Calculations on Ga2CuMg2 in C2/m, no. 12 with DFT (r2SCAN) yield a shortest Cu–Ga bond length of 2.40 Å, a shortest Mg–Ga bond length of 2.77 Å and a shortest Mg–Cu bond length of 2.84 Å.